sinoite (disilicon dinitride oxide); GW (G0W0 from PBE); calculated minimum direct energy gap: 7.093 eV